{"formula": "amorphous HfO2 with 6.7 OH per nm²", "case": "reaction butanal → butanal* (bound by its C and its O), 1.19 nm² cell, gas at 10 Pa", "xc": "transition-state theory on r2SCAN+rVV10", "remark": "this method missed its lab check on sticking probabilities; one patch of a glass that a learned potential made; with estimated vibrations", "log10(ν / s⁻¹) of the reaction out of the adsorbed state at 250 °C": 12.2, "log10(k/s⁻¹) from the adsorbed state at 250 °C": 8.6}
{"formula": "pristine W(110)", "case": "reaction HfCp(NMe2)3 → Hf(C5H5)(NMe2)2* + NMe2* (HfCp(NMe2)3 = (cyclopentadienyl)tris(dimethylamido)hafnium) at a full inhibitor layer of isopropanol (bound by iPrOH → C3H7O* + ½ H2; 4.0 per nm²), surface cell area 1.48 nm², p = 10 Pa", "xc": "transition-state theory on r2SCAN+rVV10", "remark": "not checked against measurements; with estimated vibrations", "log10(ν / s⁻¹) of the reaction out of the adsorbed state at 250 °C": 8.2, "log10(k/s⁻¹) from the adsorbed state at 250 °C": -20.7}